crystal; theory; valence band discontinuity ΔE_v (positive if higher in KCl) [eV]; conduction band discontinuity ΔE_c (positive if higher in KCl) [eV]
Fm-3m KCl(100) on F-43m NbRuSb(100); r²SCAN+rVV10 with HSE06 band edges; -4.60; 1.00